rhombohedral Sb2Te3 (R-3m), substitutional Br impurity at the Te site (Br_{Te}), substitutional 3a site bonded to 6 Sb, mean bond length at the site 3.17 Å, chemical-potential limit that minimises the formation energy, μ_Br − μ_Br(elemental) = -1.08 eV, μ_Te − μ_Te(elemental) = -0.22 eV | r2SCAN+rVV10 with HSE06 band edges + a hydrogenic model with r2SCAN's band mass (remark: an unsure finite-size correction; not checked against measurements) | defect formation energy of the 0 charge state for EF at the valence band edge: 0.70 eV
MgZnO2 (Pmc21), B on Zn's site, an ordered alloy, in the growth that favours it most, with chemical potentials relative to the elements of -2.01 eV for B and 0 eV for Zn | r2SCAN with HSE06 band edges (remark: the host itself is unstable; the chemical potentials are unsure; not checked against measurements) | defect formation energy of the +1 charge state for EF at the valence band edge: -1.55 eV | formation energy for EF in the middle of the band gap: 0.38 eV
Ga3AlP4 (P-43m), Fe on Al's site, an ordered alloy, in the growth that favours it most, with chemical potentials relative to the elements of -0.09 eV for Fe and -0.69 eV for Al | r2SCAN with HSE06 band edges (remark: the defect may not keep this charge in a larger cell; not checked against measurements) | defect formation energy of the +2 charge state for EF at the valence band edge: 2.29 eV
Al2MgO4 spinel (Fd-3m), Li interstitial (Li_{i}), dopant-favourable growth limit, μ_Li − μ_Li(elemental) = -0.65 eV | r2SCAN with HSE06 band edges (remark: a lower state may be missing; not checked against measurements) | defect formation energy of the +1 charge state for EF at the valence band edge: -2.58 eV | formation energy for EF in the middle of the band gap: 1.01 eV
ordered Hf0.5Zr0.5O2 (P21), substitutional Li impurity at the Zr site (Li_{Zr}), ordered alloy, under the most favorable growth conditions for the defect, Δμ_Li = -2.77 eV and Δμ_Zr = -9.04 eV relative to the elemental phases | r2SCAN with HSE06 band edges (remark: not checked against measurements) | defect formation energy of the +2 charge state for EF at the valence band edge: 2.55 eV | defect formation energy of the +1 charge state for EF at the valence band edge: 3.36 eV | defect formation energy of the 0 charge state for EF at the valence band edge: 4.55 eV | defect formation energy of the -1 charge state for EF at the valence band edge: 5.75 eV | defect formation energy of the -2 charge state for EF at the valence band edge: 7.54 eV | defect formation energy of the -3 charge state for EF at the valence band edge: 8.88 eV
tetragonal ordered In0.5Al0.5P (P-4m2), substitutional F impurity at the P site (F_{P}), under the most favourable growth conditions for the dopant, Δμ_F = -4.92 eV and Δμ_P = -0.76 eV relative to the elemental phases | r2SCAN with HSE06 band edges (remark: not checked against measurements) | defect formation energy of the +2 charge state for EF at the valence band edge: 0.89 eV | defect formation energy of the +1 charge state for EF at the valence band edge: 1.80 eV | defect formation energy of the 0 charge state for EF at the valence band edge: 2.18 eV | defect formation energy of the -1 charge state for EF at the valence band edge: 4.35 eV | defect formation energy of the -2 charge state for EF at the valence band edge: 6.54 eV | formation energy for EF in the middle of the band gap: 2.18 eV
luzonite-type Ga0.75Al0.25As, substitutional Au impurity at the Ga site (Au_{Ga}), ordered structure, atoms exchanged with the bulk elements | DFT-HSE06 (remark: not converged with the cell's size; a lower state may be missing; not checked against measurements) | defect formation energy of the 0 charge state for EF at the valence band edge: 2.77 eV
orthorhombic ZrPbO3, substitutional Sr impurity at the Zr site (Sr_{Zr}), under the most favourable growth conditions for the dopant, Δμ_Sr = -5.67 eV and Δμ_Zr = -9.04 eV relative to the elemental phases | r2SCAN with HSE06 band edges (remark: not converged with the cell's size; not checked against measurements) | defect formation energy of the -1 charge state for EF at the valence band edge: 3.98 eV
alpha-Si3N4 (P31c), interstitial Mn, with the pure elements as reservoirs | DFT-HSE06 (remark: a lower state may be missing; a hybrid suits this metal reservoir poorly; not checked against measurements) | defect formation energy of the -2 charge state for EF at the valence band edge: 14.31 eV
cubic TiSrO3 (Pm-3m), substitutional Sc impurity at the Sr site (Sc_{Sr}), under the most favourable growth conditions for the dopant, Δμ_Sc = -3.19 eV and Δμ_Sr = -2.83 eV relative to the elemental phases | r2SCAN with HSE06 band edges (remark: not checked against measurements) | defect formation energy of the +1 charge state for EF at the valence band edge: -2.16 eV | formation energy for EF in the middle of the band gap: -0.49 eV
monoclinic ordered Sc0.125Al0.875N (Cm), substitutional Gd impurity at the Al site (Gd_{Al}), ordered alloy, 2a site coordinated by 4 N at an average distance of 1.91 Å, under the growth conditions most favorable for this defect, Δμ_Gd = -2.62 eV and Δμ_Al = -2.23 eV relative to the elemental phases | r2SCAN with HSE06 band edges (remark: the host itself is unstable; the chemical potentials are unsure; not converged with the cell's size; the guest's 4f shell is frozen; not checked against measurements) | defect formation energy of the 0 charge state for EF at the valence band edge: 1.70 eV | defect formation energy of the -1 charge state for EF at the valence band edge: 7.09 eV | defect formation energy of the -2 charge state for EF at the valence band edge: 12.85 eV | formation energy for EF in the middle of the band gap: 1.70 eV
cubic ordered Ga0.25Al0.75P (P-43m), C interstitial (C_{i}), ordered phase of the alloy, optimal growth conditions for incorporation, C chemical potential 0 eV relative to its elemental reference | r2SCAN with HSE06 band edges (remark: a lower state may be missing; not checked against measurements) | defect formation energy of the +2 charge state for EF at the valence band edge: 3.28 eV | defect formation energy of the +1 charge state for EF at the valence band edge: 3.49 eV | defect formation energy of the 0 charge state for EF at the valence band edge: 4.32 eV | defect formation energy of the -1 charge state for EF at the valence band edge: 6.18 eV | defect formation energy of the -2 charge state for EF at the valence band edge: 8.25 eV | formation energy for EF in the middle of the band gap: 4.32 eV
cubic ZnS, substitutional Nb impurity at the Zn site (Nb_{Zn}), under the most favourable growth conditions for the dopant, Δμ_Nb = -0.54 eV and Δμ_Zn = -0.09 eV relative to the elemental phases | r2SCAN with HSE06 band edges (remark: an unsure finite-size correction; not checked against measurements) | defect formation energy of the +3 charge state for EF at the valence band edge: -1.02 eV
rutile (TiO2), substitutional Ca impurity at the Ti site (Ca_{Ti}), μi = μi(pure element) for every species | DFT-HSE06 (remark: a hybrid suits this metal reservoir poorly; not checked against measurements) | defect formation energy of the 0 charge state for EF at the valence band edge: 5.51 eV
monoclinic WO3 (P21/c), substitutional Sr impurity at the W site (Sr_{W}), μi = μi(pure element) for every species | DFT-HSE06 (remark: a hybrid suits this metal reservoir poorly; not checked against measurements) | defect formation energy of the -4 charge state for EF at the valence band edge: 13.46 eV
triclinic ordered GeSe0.25S0.75 (P-1), Ru interstitial (Ru_{i}), ordered structure, atoms exchanged with the bulk elements | DFT-HSE06 (remark: a lower state may be missing; a hybrid suits this metal reservoir poorly; not checked against measurements) | defect formation energy of the -2 charge state for EF at the valence band edge: 2.85 eV
MgZn3Se4 (P-43m), vanadium (V, which isn't a vacancy) on Mg's site, an ordered alloy, in the growth that favours it most, with chemical potentials relative to the elements of -0.44 eV for V and -1.24 eV for Mg | r2SCAN with HSE06 band edges (remark: not checked against measurements) | defect formation energy of the +2 charge state for EF at the valence band edge: -0.51 eV | defect formation energy of the +1 charge state for EF at the valence band edge: -0.58 eV | defect formation energy of the 0 charge state for EF at the valence band edge: 1.10 eV | defect formation energy of the -1 charge state for EF at the valence band edge: 4.38 eV | formation energy for EF in the middle of the band gap: 0.74 eV
wurtzite BeO (P63mc), Cr interstitial (Cr_{i}), dopant-favourable growth limit, μ_Cr − μ_Cr(elemental) = 0 eV | r2SCAN with HSE06 band edges (remark: a lower state may be missing; an unsure finite-size correction; not checked against measurements) | defect formation energy of the +4 charge state for EF at the valence band edge: -4.33 eV | defect formation energy of the +3 charge state for EF at the valence band edge: -4.08 eV | defect formation energy of the +2 charge state for EF at the valence band edge: -0.03 eV | defect formation energy of the -3 charge state for EF at the valence band edge: 36.31 eV | defect formation energy of the -4 charge state for EF at the valence band edge: 45.56 eV | formation energy for EF in the middle of the band gap: 9.54 eV
Al2SbAs (P-4m2), Ca on Al's site, an ordered alloy, in the growth that favours it most, with chemical potentials relative to the elements of -2.25 eV for Ca and -0.48 eV for Al | r2SCAN+rVV10 with HSE06 band edges (remark: not checked against measurements) | defect formation energy of the -1 charge state for EF at the valence band edge: 2.56 eV | formation energy for EF in the middle of the band gap: 1.89 eV
monoclinic ordered Ga0.125Al0.875N (Cm), substitutional Li impurity at the Al site (Li_{Al}), ordered alloy, Wyckoff position 2a, coordinated by 4 N at an average distance of 1.90 Å, chemical potentials referenced to the elemental phases | DFT-HSE06 (remark: not checked against measurements) | defect formation energy of the +1 charge state for EF at the valence band edge: 6.23 eV | defect formation energy of the 0 charge state for EF at the valence band edge: 6.53 eV
wurtzite InN, substitutional Ba impurity at the In site (Ba_{In}), Δμ_Ba = -2.6 eV, Δμ_In = 0 eV, relative to the elemental phases | r2SCAN with HSE06 band edges (remark: an unsure finite-size correction; not converged with the cell's size; not checked against measurements) | defect formation energy of the 0 charge state for EF at the valence band edge: 4.00 eV | defect formation energy of the -1 charge state for EF at the valence band edge: 4.76 eV | formation energy for EF in the middle of the band gap: 4.00 eV
rock-salt PbS, substitutional N impurity at the S site (N_{S}), under the most favourable growth conditions for the dopant, Δμ_N = -1.03 eV and Δμ_S = -1.34 eV relative to the elemental phases | r2SCAN+rVV10 with HSE06 band edges + a hydrogenic model with r2SCAN's band mass (remark: not checked against measurements) | defect formation energy of the 0 charge state for EF at the valence band edge: 3.31 eV
cubic ordered Mg0.75Cd0.25Te (P-43m), Mo interstitial (Mo_{i}), ordered phase of the alloy, optimal growth conditions for incorporation, Mo chemical potential 0 eV relative to its elemental reference | r2SCAN+rVV10 with HSE06 band edges (remark: a lower state may be missing; an unsure finite-size correction; not checked against measurements) | defect formation energy of the +4 charge state for EF at the valence band edge: 1.46 eV | defect formation energy of the +3 charge state for EF at the valence band edge: 0.76 eV
stibnite Sb2S3, substitutional Sn impurity at the S site (Sn_{S}), 4c Wyckoff site, 3 Sb neighbors at an average of 2.75 Å, chemical potentials referenced to the elemental phases (Δμi = 0) | DFT-HSE06 (remark: an unsure finite-size correction; not checked against measurements) | defect formation energy of the +6 charge state for EF at the valence band edge: -2.31 eV